Crystal, Symmetry, Functional, Formation energy per atom [eV per atom]
Cs3AgCoO4, Immm, r2SCAN, -1.23
Na2Zn6O7, "C2/m, #12", r2SCAN, -1.56
Na2BaSn, "Pmmn, #59", PBE, -0.35
barium cobalt orthosilicate (BaCoSiO4), "Cc, #9", r2SCAN+U, -2.73